Calculated properties

We ran PBE0@PBE on a sheet of BiSbTe3 and found that its theoretical minimum vertical band gap is 1.977 eV. We ran LDA (VWN) on TiO₂ [P4₂/mnm, No. 136] (constrained to the GeO₂ lattice) and found that its theoretical minimum vertical band gap is 1.958 eV. Experimentally, unstrained TiO2 (rutile, P42/mnm) has a smallest direct gap of 3.2 eV. When pyrochlore Pb₂Ta₂O₇ (at a pressure of 12 GPa) is calculated with HSE06 hybrid DFT, the theoretical minimum vertical band gap is 2.491 eV. When GeSiO4 [P2] (-1.5% uniaxial strain along [001], other dimensions held) is calculated with HSE06@PBE, the theoretical minimum vertical band gap is 6.440 eV. We ran DFT (PBEsol) on B1 ZnO (uniaxial [110] strain of -1%) and found that its theoretical minimum vertical band gap is 2.213 eV. Experiment gives unstrained ZnO (P63mc) a band gap of 3.44 eV. We ran GW (G₀W₀@PBEsol) on 4H-SiC [P6₃mc, No. 186] and found that its theoretical minimum vertical band gap is 4.326 eV. As measured, SiC (cubic, F-43m) has a smallest direct gap of 6.0 eV (300 K). When a sheet of GeP (isotropic in-plane strain of +0.75%) is calculated with r2SCAN+D3(BJ), the theoretical minimum vertical band gap is 2.175 eV. When a sheet of SnSSe is calculated with PW91, the theoretical minimum vertical band gap is 1.352 eV. When Pb3O4 [P42/mbc] is calculated with DFT (PBEsol), the theoretical minimum vertical band gap is 1.261 eV. When InGa3Te4 [P3m1] is calculated with HSE06 hybrid DFT, the theoretical minimum vertical band gap is 1.007 eV. We ran DFT (PBEsol) on In₃Al₂BN₆ [Cm, No. 8] (constrained to the Ga₃Al₂BN₆ lattice) and found that its theoretical minimum vertical band gap is 1.415 eV. We ran HSE06@PBE on In2Ga3AlP6 [Cm] and found that its theoretical minimum vertical band gap is 1.785 eV.